First-principles data

r²SCAN run on TiO2-II (Pbcn), -1.5% biaxial strain in the (001) plane finished: energy relative to the unstrained structure = 5.512 meV/atom, average in-plane stress (tensile positive) = -5.910 GPa